First-principles data

## Sr2Ag4Zn3Sn [P-4m2, no. 115]
r2SCAN results
real permittivity ε′ at 633 nm: -20
optical dielectric constant (imaginary part, 633 nm): 14

## Sc3CoGe3 [C2/m, no. 12]
r2SCAN results
Ge 4p orbital occupancy per atom: 3.2
normalized first moment of the occupied Ge 4p projected density of states about E_F: -3.06 eV

## K2Zn2Si8O19 [C2, no. 5]
r2SCAN results
hole effective mass along the b axis: 3.9 m_e

## Pd2PtZn [P4/mmm]
r2SCAN results
imaginary dielectric function ε_2 (interband only) at 3 eV: 11
imaginary dielectric function ε_2 (interband only) at 5 eV: 5.4

## Zr6ZnTe2 [P-62m, no. 189]
r2SCAN results
ΔE_f: -0.61 eV/atom

## Ni2CoSi [P21/m, no. 11]
r2SCAN results
DOS at the Fermi level: 0.77 per eV per atom

## Ba2Ge3 [Imm2, no. 44]
r2SCAN results
ρλ product along the least favorable axis: 104 ×10⁻¹⁶ Ω m²

## Ca5Mo2N7 [P-1]
r2SCAN results
E_above_hull: 11 meV/atom
crystal binding energy relative to isolated atoms: 5.12 eV/atom
crystal density: 3.71 g/cm³

## C6H8KN5O2 [C2/c, no. 15]
r²SCAN+rVV10 shifted to the HSE06 gap results
589 nm refractive index for polarization 11° off the c-axis: 1.47
refractive index at 589 nm for light polarized at 15° to a: 1.80
index of refraction for b-polarized light (589 nm): 1.92

## Sr2Pd2Al3 [C2/m]
r2SCAN results
ΔE_f: -0.66 eV/atom

## EuMg2Bi2 [P-3m1, no. 164]
r²SCAN+rVV10 results
Bi 6p-band center vs. VBM (occupied states): -2.75 eV

## C12H14CoN4O6 [P-1, no. 2]
r²SCAN+rVV10 results
cobalt site moment: 2.61 μB

## KClO3 phase II [R3m]
r2SCAN results
CBM effective mass: 1.30 m_e

## Cu3ZnCo4O12 [Im-3, no. 204]
r²SCAN+U results
J_s: 0.025 T
degree of spin polarisation at the Fermi energy: -29 %

## PtGeTe [Pmn21, no. 31]
r2SCAN results
400–700 nm absorption cross section per volume of a sphere in water in the small-particle limit: 8.1 μm²/μm³
700–1350 nm absorption cross section per volume of a sphere in water in the small-particle limit: 1.8 μm²/μm³

## Ca7TiN6 [Ibam, no. 72]
r2SCAN results
shortest Ti–N bond length: 1.93 Å
shortest Ca–N bond length: 2.38 Å

## ZrRhCuAl [F-43m]
r2SCAN results
shear modulus: 33.4 GPa
modulus of elasticity in tension: 93.8 GPa
Poisson coefficient: 0.40
crystal density: 7.66 g/cm³
modulus of hydrostatic compression: 163 GPa
universal elastic anisotropy (A_U): 0.01

## CeRu4B4 [I41/acd]
r2SCAN results
bare Drude plasma energy: 1.19 eV
lowest principal unscreened plasma frequency: 1.09 eV
first (lowest) plasmon energy: 20.13 eV
solar absorptance of an opaque sample: 41 %
daylight transmission at 10 nm thickness: 15 %
spectral extent of optical hyperbolicity: 0.00 eV

## BiPtSe [P3m1, no. 156]
r2SCAN results
ρλ product along the least favorable axis: 19.1 ×10⁻¹⁶ Ω m²

## Pr3WO6(BO3) [P63]
r2SCAN results
ΔE_f: -3.25 eV/atom

## Pd5Pt5Cu2 [C2/m, no. 12]
r2SCAN results
CIELAB lightness: 88
CIE 1976 a* coordinate: 0.00
b* coordinate in CIELAB colour space: 5
metric chroma C*_ab: 5

## GdAlO3 [R-3c, no. 167]
r2SCAN results
m_h (∥ ab): 2.2 m_e
m*_h,∥c: 1.1 m_e

## KPtPS4 [I4/mcm, no. 140]
r²SCAN+rVV10 results
m_h (∥ ab): 3.8 m_e
m*_h,∥c: 0.95 m_e

## Ti4C2AsTe [P-6m2, no. 187]
r2SCAN results
electric field gradient V_zz at Te: 1.97 ×10²¹ V/m²
(V_xx − V_yy)/V_zz at the Te site: 0.00

## CuCrSe2 [R3m, no. 160]
HSE06 results
calculated smallest direct band-gap energy E_g,dir: 1.68 eV

## YFePdGe2 [I-4m2, no. 119]
r2SCAN results
ρλ product along the least favorable axis: 35.2 ×10⁻¹⁶ Ω m²

## La7OsCl12 [R-3, no. 148]
HSE06 results
magnitude of the largest La magnetic moment within atomic spheres: 0.19 μB

## Ba2LaGaTe5 [P-1, no. 2]
r²SCAN+rVV10 results
magnitude of e²qQ/h at the Ga site: 15.9 MHz
highest Ga NQR frequency: 9.09 MHz

## C7H14Cl2N4O2Zn [P-1, no. 2]
r²SCAN+rVV10 results
shortest N–H bond length: 1.01 Å
shortest C–H bond length: 1.08 Å
shortest C–N bond length: 1.30 Å
shortest C–O bond length: 1.35 Å
shortest Zn–N bond length: 1.98 Å
shortest Zn–Cl bond length: 2.21 Å

## AgAuTe2 [C2/m, no. 12]
r²SCAN+rVV10 results
calculated band gap: 0.00 eV

## BaBe8As6 [R-3, no. 148]
r2SCAN results
density of states effective mass for electrons: 1.5 m_e
conduction-band effective DOS at 300 K: 4.7e+19 cm^-3
energy separation between the two lowest conduction bands: 1.10 eV
m_h*: 0.41 m_e
effective hole mass for density of states calculations: 1.2 m_e
N_V (300 K): 3.4e+19 cm^-3

## Y4ScAl5 [P4/mmm, no. 123]
r2SCAN results
imaginary dielectric function ε_2 (interband only) at 0.5 eV: 14
imaginary dielectric function ε_2 (interband only) at 0.75 eV: 16
imaginary dielectric function ε_2 (interband only) at 1 eV: 20
imaginary dielectric function ε_2 (interband only) at 1.25 eV: 28
imaginary dielectric function ε_2 (interband only) at 1.5 eV: 36
imaginary dielectric function ε_2 (interband only) at 2 eV: 31